Calculated properties

formula  case  method  remark  trap energy E$_{T}$ − E$_{V}$ for the +2/+1 transition, with respect to the a-InGa$_{3}$Zn$_{2}$O$_{8}$ valence band [eV]  trap energy E$_{T}$ − E$_{V}$ for the +2/0 transition, with respect to the a-InGa$_{3}$Zn$_{2}$O$_{8}$ valence band [eV]
missing O atom near the interface of amorphous Al$_{2}$O$_{3}$ with amorphous InGa$_{3}$Zn$_{2}$O$_{8}$  site with 2 Ga and 2 Zn neighbors in amorphous InGa$_{3}$Zn$_{2}$O$_{8}$, 2.4 Å away from interface 1  DFT-r2SCAN  one site in one model; one charge is only metastable; the glass itself may hold the carrier; includes a wider rearrangement of the stack; not converged with the cell's size; a lower structure may be missing; the same calculation in HSE06 missed its lab check  2.02  1.76